First-principles data

compound & system & functional & remark & ΔE_rxn (separated reactants → separated products) [eV] \\
\hline
SiO2 on Si(001) (model 4) & Si dangling bond (backed by three Si, a centre of the Pb family) near the interface, 1.3 Å into the Si from interface 1, total charge 0, reaction: Si• + H2 → Si-H + H & RPBE & one path at one site in one model; the same calculation in HSE06 missed its lab check & 1.33 \\